DFT results

EuRh6Si4 (P-6m2) | PBE+U | formation energy from the elements: -0.89 eV atom⁻¹